tetragonal Pd4Cu5Ge (space group #83) was studied in r2SCAN meta-GGA, where its modulus of rigidity equals 48 GPa and its elastic modulus (E) equals 131 GPa.

LiCdVO4 (space group Cmcm) was studied in r2SCAN meta-GGA, where its modulus of rigidity equals 38 GPa and its elastic modulus (E) equals 101 GPa.

YSc2O4 (space group Cmcm) was studied in r2SCAN meta-GGA, where its γ (most stable face and termination) equals 1.18 J/m2 and its WF of the most easily formed facet in its most stable termination equals 2.65 eV.

Within r²SCAN+rVV10, against HSE06's band edges, the point defect Cu_{Zn} in tetragonal MgZnSe2 (space group #115) is found to have a donor energy level below the bottom of the conduction band of 2.69 eV, an acceptor level above the VBM of 1.17 eV and a depth ΔE of the deepest defect level from the closer of E_c and E_v of 1.17 eV.